Calculated properties

Q: What does GGA-PBEsol give for In2NAs (P-4m2, #115) (biaxial ε_∥ = -2.4%, (001) plane) (remark: doubtful)?
A: The e-ph resistivity at room temperature (I ∥ ab) is 132.9 μΩ-cm, the e-ph resistivity at room temperature (I ∥ c) is 209.9 μΩ-cm, the electron-phonon coupling parameter is 0.555 and the electronic mean free path at room temperature is 5.930 nm.

Task: estimate the GFN1-xTB (tight binding) result for SnGe (P-3m1) (at 2 GPa).
Answer: atomic volume 27.6 Å3/atom

Task: estimate the vdW-DF3-opt1 result for hexagonal Ni3Sn (biaxial ε_∥ = +1.6%, (0001) plane).
Answer: N(E) within ~0.2 eV of E_F 0.627 states/eV per atom, energy difference ΔE with respect to the unstrained lattice 5.796 meV/atom and average in-plane normal stress (+ tensile, − compressive) 4.665 GPa

Task: estimate the GGA-PBEsol result for rocksalt CdS (Fm-3m, #225) (uniaxially strained by +0.5% along [111]) (remark: doubtful: the gap is so narrow that the bands may be crossed or inverted).
Answer: theoretical electronic band gap 0.07 eV
Measurements on unstrained CdS (P63mc) find a band gap of 2.4 eV (295 K).